GaN
functional: PBEsol
bulk elastic modulus: 189 GPa
experiment: bulk modulus 200 GPa (recommended rounded value)

Ag2SnTeS2 [Cmc21]
functional: HSE06+D3
enthalpy of formation: -0.22 eV atom⁻¹

DyTiSbO6 [Pna21]
functional: HSE06
remark: 4f levels left out
calculated energy gap: 4.44 eV

ordered PbSe0.5S0.5(11-26) surface [R-3m]
functional: r2SCAN+rVV10
surface energy γ: 0.47 J/m²

SrRu2 [Fd-3m]
functional: r2SCAN
majority-minus-minority spin polarisation of the current: -7 %
smallest principal value of the plasma frequency tensor: 5.64 eV
maximum plasma frequency over all directions: 5.64 eV
ρλ figure of merit: 9.0 10⁻¹⁶ Ω m²
(ρλ)_min (best transport axis): 9.0 10⁻¹⁶ Ω m²
ρ_0λ along the worst transport axis: 9.0 10⁻¹⁶ Ω m²

TbNb2Fe9 [R-3m]
functional: r2SCAN+DMFT at 600 K with a fixed double counting
change in resistivity ρ on lowering the assumed scattering rate from Γ to Γ/10: 9 %
DMFT-calculated S²/ρ in the PM phase at 600 K: 0.1 μW/(cm K²)
electronic thermal conductivity κ_e in the paramagnetic state at 600 K from DMFT: 15.2 W/mK

Li3BiO4 [Pnma]
functional: AMSET (on r2SCAN's bands)
μ_e in the photodiode: 55.0 cm²/(V s)
μ_p in the photodiode: 8.6 cm²/(V s)

ScInSe2 [R-3m]
functional: G0W0@r2SCAN (with r2SCAN's spin-orbit coupling added)
calculated minimum direct band gap (G0W0+SOC): 1.78 eV
calculated G0W0+SOC direct–fundamental gap difference: 0.88 eV

ordered Hf0.5Zr0.5Mo2 [F-43m]
functional: r2SCAN
volume: 18.1 Å^3/atom

Ti5Ge3 [P63/mcm]
functional: PBEsol
ω_ln: 21.3 meV
λ⟨ω²⟩: 150 meV²

Y4Mg3Ir2 [P2/m]
functional: LDA
volume: 23.5 Å^3/atom

In3Se2 [R-3m]
functional: r2SCAN+rVV10
second-largest principal plasma energy ħω_p as a fraction of the largest: 1
fraction of incident solar radiation absorbed by a flat surface: 54 %
daylight transmittance at a film thickness of 10 nm: 63 %
−Re(ε)/Im(ε) at a wavelength of 633 nm: 0.00
reflectance R at λ = 633 nm: 14 %
reflectance difference between polarizations at 633 nm: 15 points